First-principles data

Crystal	Space group	Case	Theory	Remark	Result
HfAg$_{2}$LiNaS$_{4}$	P$\bar{4}$2m	+2% biaxial strain in the (001) plane, other dimensions held	DSH	-	calculated band-gap energy 3.79 eV
Rb3Na2I5	Immm	-	r²SCAN	-	lowest Γ-point phonon frequency excluding acoustic modes (imaginary reported as negative) 17.98 cm-1; mean electronic dielectric constant ε$_{∞}$ 2.930; n$_{∞}$ (orientational average) 1.712
Nb$_{3}$TaSe$_{2}$	P4mm	-	HSE06+D3(BJ)	-	mean atomic volume 17.1 A^3/atom
CuSnS$_{2}$	Pmna	-	PET-OMAD-S (machine-learned potential)	-	lowest Γ-point phonon frequency excluding acoustic modes (imaginary reported as negative) -98.47 cm-1
RbNaTeCl6	P312	-1.2% uniaxial strain along [1-100]	GGA-PBEsol	without LO-TO splitting	highest optical phonon frequency at Γ 276 cm-1
Ca$_{2}$Sr$_{2}$BaTe$_{5}$	C2/m	-	GGA-PBEsol	-	formation enthalpy -1.70 eV atom⁻¹
Mg$_{2}$CaH$_{6}$	P4/mmm	-	GGA-PBEsol	-	lowest Γ-point phonon frequency excluding acoustic modes (imaginary reported as negative) 158.4 cm-1; mean electronic dielectric constant ε$_{∞}$ 4.034; n$_{∞}$ (orientational average) 2.009; double refraction (n$_{e}$ − n$_{o}$) -0.146
PbSn$_{4}$S$_{2}$Se$_{3}$	Imm2	at 1 GPa	r²SCAN	-	a 4.177 angstrom; cell length b 5.946 angstrom; lattice parameter c 21.23 angstrom; mass per unit volume 6.191 g/cm3; average nearest-neighbor distance ⟨d$_{NN}$⟩ 2.851 angstrom; shortest Pb nearest-neighbour distance 2.949 angstrom
CuSc$_{2}$Mg	P4/mmm	-	GGA-PBEsol	-	second-order elastic constant C$_{44}$ 53.40 GPa; direction-averaged Drude plasma frequency 3.632 eV; Drude ħω_p (ab-plane component) 3.636 eV; ω$_{p}$ ∥ c 3.625 eV; product of resistivity and electron mean free path, averaged over directions 14.51 10⁻¹⁶ Ω m²; resistivity–mean free path product in the basal plane 14.79 10⁻¹⁶ Ω m²
InYSSe	R3m	-	GGA-PBEsol	-	bulk modulus B 38 GPa
Be$_{4}$Cd$_{2}$SOTe$_{4}$	C2	-	r²SCAN	doubtful	harmonic mean of the directional hole effective masses 0.353 m_e
Pt$_{5}$CdP	P4/mmm	-	TM	-	average DOS within approximately ±0.2 eV of the Fermi level 0.433 states/eV per atom